DFT results

* AuAgIr2Lu4C2 in I4/mmm, +2.25% shear deformation between [100] and [001]: r2SCAN+SOC density of states within about 0.2 eV of the Fermi level 0.247 states/eV per atom
* GaInPdBa in R3m: LDA density of states within about 0.2 eV of the Fermi level 0.742 states/eV per atom, mean Fermi velocity 4.139 10⁵ m/s